First-principles data

| Compound | Space group | System | Theory | Remark | Result |
|---|---|---|---|---|---|
| amorphous InGaZnO4 with 6.9 OH per nm² | - | reaction OH* + HCOOH → O2CH* + H2O (surface group's replacement), 1.16 nm² cell | HSE06-D3(BJ)//r²SCAN+rVV10 | not checked against measurements; no saddle was found; one patch of a glass that a learned potential made; the barrier from the intact adsorbed state is unknown | overall barrier E$_{b}$ (biggest climb from any state to a downstream state, up to and including desorption) 0.57 eV |
| clean Mo(110) surface | - | band of the symmetric Mo-C stretch of CH3 bonded to three Mo (one mode per cell) at the reacting site after the step OMe* → O* + CH3* (earlier: OMe is adsorbed alone), cell area 1.1 nm² | rev-vdW-DF2 | not checked against measurements; the product may have lower forms | I$_{IR}$ per cell (E ⊥ surface) 0.3 km/mol |
| amorphous In-Ga-Zn oxide (In:Ga:Zn = 1:3:2) | - | Ga atom (neighbours O at 1.84, 1.85, 1.86 and 1.92 Å; nearest metal Zn at 2.82 Å; 4.86 Å from the defect) at an O vacancy with one H 3.6 Å away (charge 0; as H on metal; the missing O was bonded to 1 Ga and 3 Zn; the metals nearest to the vacant site are Zn at 1.4 Å, Ga at 1.8 Å, Ga at 3.2 Å, Zn at 3.4 Å and Ga at 3.6 Å) | r²SCAN | a learned potential made the glass; this form is never the stable one in HSE06 | s contribution to the local spin moment in the PAW sphere 0.004 electrons; p component of the local spin magnetization in the PAW sphere 0.004 electrons; d component of the site-projected spin magnetisation (PAW sphere) 0.001 electrons |
| cubic boron arsenide | - | hafnium-on-boron substitution, relaxed off-site Hf configuration, +1 charge state | r²SCAN + T-matrix | not checked against measurements | lowest resonant phonon-scattering frequency, sharp or broad, from the scattering phase shifts 2.3 THz |
| the reaction cyclo[CH2CH2CH2CH2CH2]* → cyclo[CH2CH2CH2CH2CH]* + H* on Si-terminated HfSi(210) (axes b < c < a) | - | - | harmonic transition-state theory on r²SCAN+rVV10//rev-vdW-DF2 | the same calculation in rev-vdW-DF2 missed its lab check on barriers | log10(k$_{1}$/s⁻¹), forward step, T = 200 °C 3.0; log10(k$_{1}$/s⁻¹), forward step, T = 300 °C 4.6; log10(k$_{1}$/s⁻¹), forward step, T = 400 °C 5.7; log10 of the site-normalized backward rate constant in s⁻¹ at unit coverages, 300 °C 8.7; log₁₀ of the surface reaction probability per collision from the gas phase at 300 °C -6.4 |
| CNH2 adsorbed on Al-terminated D023-ZrAl3(110) | - | - | rev-vdW-DF2 | this method missed its lab check | formation energy E$_{f}$ with respect to gaseous CH$_{4}$, NH$_{3}$ and H$_{2}$ 1.69 eV |
| an N vacancy with added 2 H near the interface of Si3N4 on the polar faces of GaN | - | 5.1 Å into the amorphous Si3N4 from interface 1, the Ga face, (0001), of GaN against Si3N4 | HSE06 | one site in one model; includes a wider rearrangement of the stack; the passivant doesn't stay bonded at the defect; not checked against measurements | binding energy (positive if bound) relative to 2 separate atoms of interstitial H 1.8 Å into the amorphous Si3N4 (Fermi level at mid-gap of GaN) -2.64 eV; binding energy (positive if bound) relative to 2 separate atoms of interstitial H 1.8 Å into the amorphous Si3N4 (Fermi level at the CBM of GaN) -0.54 eV |
| oxygen vacancy near the a-Hf$_{0.5}$Zr$_{0.5}$O$_{2}$/a-SiO$_{2}$ interface | - | 0.3 Å into the amorphous Hf0.5Zr0.5O2 from interface 1, total charge 0, reaction: the O vacancy + H2 → 2 H on its cations | HSE06 | one path at one site in one model; the H2 is bound to the site; the reactants have a lower arrangement; not checked against measurements | activation barrier in the forward direction 0.15 eV; reaction energy, ΔE -1.14 eV |
| a-In-Ga-O (cation ratio In:Ga = 2:1) | - | In atom (with a share of the trapped electrons; neighbours O at 2.18, 2.24, 2.25 and 2.36 Å; nearest metal In at 3.08 Å; 1.6 Å from the defect) at an O vacancy holding one H (charge -1; as H on metal; the missing O was bonded to 2 In and 2 Ga; nearest metals In at 1.6 Å, In at 2.0 Å, Ga at 2.2 Å, Ga at 3.0 Å and Ga at 3.3 Å) | r²SCAN | a learned potential made the glass; it may ionize in a larger cell; metals trap two of the electrons, and in HSE06 such forms are almost never as stable as charge +1; includes a lasting rearrangement of the glass | number of s electrons gained within the atom's sphere on introducing the defect 0.17 |
| perovskite SrTiO3 with 2 Nd for Sr and 2 Al for Ti in 8 formula units | - | one quasi-random cell, stress-free, space group Cm | DD-PBE0 on r²SCAN+rVV10 geometries | not checked against measurements; 4f levels left out | calculated VBM–CBM gap 3.51 eV |
| scission of a ring bond in cyclo[C(CH3)(NCH3)N(CH3)SiH]*, yielding SiHC(CH3)(NCH3)2*, on Co(0001) | - | - | rev-vdW-DF2 | this method missed its lab check; the barrier may be far too high, as the path may not begin at the reactant's lowest pose; only an estimate, as no saddle converged | E$_{TS}$ − E$_{IS}$, with the adsorbed reactant as initial state 2.67 eV |
| Ga DB (As_2O back-bonded) near Al$_{2}$O$_{3}$/GaAs(001) with Ga termination | - | 0.8 Å into the GaAs from interface 1, the upper cation-terminated (001) face of GaAs against Al2O3, total charge 0, reaction: among the atoms of Ga-H + HF, a step that breaks Ga-H, Al-O, Al-O, O-Al and F-H and forms Ga-O, O-Al, O-Al, Al-F, Al-F, Al-O, Al-O and H-H | HSE06 | one path at one site in one model; the products have a lower arrangement; not checked against measurements | relative energy of the final state (zero = neutral passivated site alone + HF gas) -0.28 eV |
| alpha-alumina | R-3c, rhombohedral | zirconium-nitrogen pair ($\mathrm{Zr_{Al}}$–$\mathrm{N_{O}}$), most favourable atomic arrangement for each defect charge | HSE06 | the supercell may bias an open shell's anisotropy; not checked against measurements | lowest eigenvalue of the elastic dipole tensor in charge state +1, with the Fermi level at the VBM (positive for lattice expansion) 16.3 eV; middle eigenvalue of the elastic dipole tensor, charge state +1, E$_{F}$ at the valence band maximum (positive for lattice expansion) 19.8 eV; largest eigenvalue of the defect force-dipole tensor at charge +1, with the Fermi level at the valence band edge (positive when the defect expands the lattice) 23.8 eV |
| β-Si$_{3}$N$_{4}$(0001) functionalized with NH$_{2}$ at 6.0/nm² and NH at 6.0/nm² | - | band of the skeletal bend at C bonded to three C and Ru (the higher in wavenumber of 2 such; one mode per cell) at the reacting site after the step N-H* + Ru(EtCp)(dmpd) → N-Ru(EtCp)* + Hdmpd (dmpd = 2,4-dimethylpentadienyl), cell area 1.5 nm² | r²SCAN+rVV10 | not checked against measurements; the product may have lower forms | I$_{IR}$ per cell (E ⊥ surface) 0.8 km/mol |
| Ta | Im-3m | Nb migration by the vacancy mechanism, path: the lowest for long-range travel, on Ta's site, paired with a vacancy of Ta | PBEsol | a rival form or path lies close; this method missed its lab check | lowest eigenvalue of the saddle-point elastic dipole tensor relative to the orientation-averaged ground state (positive for lattice expansion) -3.9 eV; second-largest eigenvalue of the migration dipole tensor P$_{sad}$ − ⟨P$_{gs}$⟩, ground state averaged over its orientations, positive sign for dilation 2.6 eV; ΔP$_{max}$, largest principal elastic dipole of the transition state after subtracting the orientation-averaged ground-state dipole (positive for dilatation of the crystal) 3.3 eV |
| polar orthorhombic (Pca21) Hf$_{0.5}$Zr$_{0.5}$O$_{2}$ with N on 3.12% of the anion sites and F on 3.12% of the anion sites | - | 0 GPa, one Hf$_{16}$Zr$_{16}$O$_{60}$N$_{2}$F$_{2}$ quasirandom supercell, lowest of the unconstrained ferroelectric switching paths found, 32 formula units | HSE06 on r²SCAN+rVV10 geometries | not checked against measurements | energy barrier to polarisation reversal, ΔE$_{b}$ 68.0 meV per formula unit |
| a-GeSe$_{2}$ | - | reaction Se-Se + CH3OH → Se-OCH3 + H-Se of one molecule with one Se-Se bond, minimum from a search over such bonds | PBE0-D3(BJ) on r²SCAN+rVV10 geometries | the same calculation in r2SCAN+rVV10 missed its lab check on reaction energies; a learned potential made the glass | E(product) − E(empty glass) − E(free molecule) 0.77 eV |
| gaseous Mo(OSi(NH2)3)(N(CH3)2)3 | - | - | PW6B95-D3(BJ)//ωB97X-D3(BJ) | - | singlet–triplet gap (E$_{S}$ − E$_{T}$) 6.4 kJ/mol |
| diffusion of the pair of substitutional Ag and a vacancy on Ru sites along the Σ5 (310)[001] symmetric tilt grain boundary in CsCl-type RuAl | - | - | PBEsol | not checked against measurements | E$_{seg}$ relative to the same defect in bulk RuAl (negative = bound) -1.43 eV |
| Al- and Mo-codoped o-Hf$_{0.5}$Zr$_{0.5}$O$_{2}$ (Pca2₁), Al at 12.5% and Mo at 6.25% of the cation sublattice | - | 0 GPa, Hf$_{13}$Zr$_{13}$Al$_{4}$Mo$_{2}$O$_{64}$ quasirandom supercell, single configuration | PBEsol | not checked against measurements | average ion-clamped dielectric constant ε$_{∞}$ 5.37 |
| HfO2 | Pca21 | Mg on Hf's site next to N on O's site, charge +2, spin 1/2, on the O site with 3 Hf at a mean 2.10 Å, about C1 symmetry, nucleus: N with 2 O at 1.34 to 1.36 Å, 1 Mg at 2.29 Å and 1 Hf at 2.31 Å, part of the defect and with the most spin | PBEsol on HSE06 geometries | the electron may be partly the host's own | ¹⁴N isotropic hyperfine coupling constant 19.2 MHz; ¹⁴N anisotropic hyperfine constant b (A∥ = a + 2b) 31.8 MHz; ¹⁴N quadrupole coupling constant e²qQ/h 4.59 MHz; integrated spin magnetization in the atom's Voronoi volume 0.530 electrons |
| 4H-silicon carbide | - | cadmium-on-silicon substitution, polytype 4H, Si h-site, defect charge +1, spin 2S = 3, no carrier-phonon scattering, orientational average | r²SCAN + T-matrix and Boltzmann transport | this method missed its lab check on dopants that give free carriers; the defect's scattering is probably a little low; leaves out scattering by the defect's spin or reorientation | defect concentration for a 10% reduction in lattice thermal conductivity at 300 K 1.5e+18 cm^-3; defect concentration for a 50% reduction in lattice thermal conductivity at 300 K 4.4e+19 cm^-3 |
| MgZnSe$_{2}$ | P-4m2, tetragonal | yttrium-on-magnesium substitution, ordered compound, μ$_{i}$ set to the pure elements | HSE06 | a hybrid suits this metal reservoir poorly; not checked against measurements | defect formation energy at mid-gap -0.96 eV; most stable charge state with the Fermi level at midgap 1 e; formation energy at the VBM for charge state +1 -2.43 eV |
| Zn2SnO4 (P4122) with Ti on 3.12% of the Zn sites (7.7×10²⁰ cm⁻³) | - | periodic array of neutral dopants, site beside 6 O, at the undoped r2SCAN lattice, no spin-orbit coupling | r²SCAN | not checked against measurements | average energy of the lowest minority-spin Ti d-like level in the conduction band referenced to the VBM 4.36 eV; minimum energy of the lowest spin-minority Ti d level in the CB, measured from the valence band maximum 4.16 eV; top of the lowest minority-spin Ti d level in the conduction band above the valence band edge 4.70 eV; filling of the lowest minority-spin Ti d level in the conduction band 0.0 %; Ti-projected weight of the lowest spin-minority Ti d state in the conduction band 64 % |